Simulation summary

Task: estimate the r2SCAN+D3(BJ)+SOC result for a neutral Zn vacancy (VZn) (14-fold site) in orthorhombic Rh2AgZn3 (No. 65) (24-atom host supercell, chemical potentials taken from the elemental phases).
Answer: formation energy 2.5 eV

Q: What does DFT (r2SCAN) give for a neutral Ge-on-As antisite (GeAs) (8-fold site) in tetragonal Hf2GeAs3 (No. 115) (24-atom host supercell, chemical potentials taken from the elemental phases)?
A: The formation energy is 0.4 eV.

Task: estimate the PET-OMat-S (machine-learned potential) result for a neutral Hf vacancy (12-fold site) in Hf2Zr2O (P4/mmm) (40-atom cell, from the pure elements).
Answer: formation energy 2.4 eV

Q: What does DFT (r2SCAN) give for a neutral Au interstitial in Pd3Au12In (P4/mmm) (32-atom cell, from the pure elements)?
A: The formation energy is 3.3 eV.